First-principles data

LuCuP2Se6 (space group P-31c) was studied in PET-OMAD-S+D3(BJ) (machine-learned potential), where its ΔHf equals -0.4 eV per atom.

Within EAM (force field), Ti2MoAl3 (space group Cmmm, #65) is found to have a K0 of 63 GPa.

Within SOGGA, IrNi6Au (space group P4/mmm) is found to have a density of electronic states g(E) within roughly 0.2 eV on either side of the Fermi level of 1.670 states/eV per atom, a near-EF spin polarization of -26.05 % and a largest local spin magnetic moment μ_spin of 0.536 μB.

Cu2FeAlO4 (space group P-3m1, #164) ((10-10) biaxial strain, ε∥ = +3%, ε⊥ = 0) was studied in PBEsol (remark: doubtful), where its strain energy per atom equals 25.93 meV per atom.

Within MACE-MPA-0 (machine-learned potential), W2CoPtSi2 (space group R-3m, #166) (remark: doubtful: it relaxed to a cell whose proportions differ from the given one's by over 8%) is found to have an atomic volume of 16 Å³ per atom.

GaAl4N2As3 (space group I-4m2, #119) was studied in r²SCAN, where its K0 equals 106 GPa.

Within PBEsol, Co5Al4Ge (space group P4/mmm, #123) is found to have a min. optical phonon freq. at Γ (imag. as negative) of 90.80 1/cm.

Within PBEsol, Au2SiSTe2 (space group Fmm2, #42) (in the unit cell of In2SiSTe2) (remark: doubtful) is found to have a density of electronic states g(E) within roughly 0.2 eV on either side of the Fermi level of 0.462 states/eV per atom.

Within GFN1-xTB (tight binding), Pb3SnTe4 (space group C2/m) (-1% biaxial strain in the (001) plane) is found to have a strain energy per atom of 2.399 meV per atom and a mean in-plane stress σ∥ (positive = tensile) of -1.212 GPa.

Within HSE06+D3, C6H6O4 (space group P21, #4) (under 4 GPa pressure) is found to have a calculated E_gap of 4.4 eV.

Within HSE06, Be2ZnCd2SSe4 (space group Cm, #8) (Cm ordering, 67% unlike pairs) is found to have a ρ_calc of 4.986 g/cm^3 and an average distance from each atom to its closest neighbor of 2.312 Å.

Within optPBE-vdW, Yb2FeH6 (space group Fm-3m) (remark: 4f levels left out) is found to have a median of the energy distribution of optical transitions of 7.127 eV.

Within PET-OMAD-S (machine-learned potential), RhCuZn4 (space group C2/m) is found to have a min. optical phonon freq. at Γ (imag. as negative) of 107.5 1/cm.

Sn2H2Cl4 (space group P21/c, #14) (ε_biax = -1% in the (001) plane) was studied in rVV10, where its calculated minimum direct energy gap equals 2.792 eV.

V5Pt7 (space group C2/m, #12) was studied in PET-OMat-S (machine-learned potential), where its min. optical phonon freq. at Γ (imag. as negative) equals 67.61 1/cm.

Within HSE06, AgScPt2Ga2 (space group P-3m1) is found to have a calculated E_gap of 0.0 eV.

CaTi2In4 (space group I4/mmm, #139) was studied in HISS, where its K0 equals 76 GPa.

Within PBEsol, PbSnHgTe3 (space group Imm2, #44) is found to have a density of electronic states g(E) within roughly 0.2 eV on either side of the Fermi level of 0.348 states/eV per atom.

Within PBEsol, Al4NBi3 (space group Amm2, #38) (under 4 GPa pressure) is found to have an atomic volume of 20 Å³ per atom.

Within LDA, ordered Sn0.5Ge0.5Se0.125S0.125Te0.75 (space group Pm, #6) ((001) biaxial strain, ε∥ = +2%, ε⊥ = 0) is found to have a calculated E_gap of 0.5 eV.

Y2TaN3O (space group Immm, #71) was studied in SevenNet-0 (machine-learned potential), where its ΔHf equals -1.8 eV per atom.

Hf2ZrVN4 (space group Pmmm, #47) (under 6 GPa pressure) was studied in MACE-MPA-0 (machine-learned potential), where its atomic volume equals 11 Å³ per atom.

W2MoTiTe8 (space group P3m1, #156) was studied in mBEEF (remark: doubtful: so small a gap may close between the k-points), where its calculated E_gap equals 0.0 eV.

YSc3In2N6 (space group Amm2) was studied in PBEsol, where its atomic volume equals 12 Å³ per atom.

Within r²SCAN+rVV10, PbZnSe2 (space group I-42d) (remark: doubtful) is found to have an average electron effective mass of 0.41 m₀.

Within optB86b-vdW, Mn5Os (space group Amm2, #38) is found to have a calculated E_gap of 0.0 eV.

Within AM05, CePt (space group Pm-3m, #221) (remark: doubtful: it includes the strain energy of another functional's geometry) is found to have a structural energy difference relative to the Cmcm form of 122.0 meV per atom.

Pd5Cu3 (space group C2/m, #12) was studied in r²SCAN+D3(BJ)-ATM, where its calculated E_gap equals 0.0 eV.

Within AM05, U2N2Se (space group P-3m1, #164) is found to have an atomic volume of 16 Å³ per atom.

Zr8In4Cd3Ga (space group I4/mmm) (-0.5% uniaxial strain along [001]) was studied in PET-OMAD-S (machine-learned potential), where its atomic volume equals 21 Å³ per atom.

Within rev-vdW-DF2, sudovikovite (PtSe2) ([11-20] axis strained uniaxially by -0.5%) is found to have a calculated E_gap of 0.0 eV. In the lab, PtSe2 (1T, P-3m1) shows a band gap of 0.62 eV (film, bilayer, scanning tunneling spectroscopy).

Within MACE-MPA-0+D3(BJ) (machine-learned potential), K2BaCd2Te4 (space group C2/m, #12) is found to have a ΔHf of -0.9 eV per atom.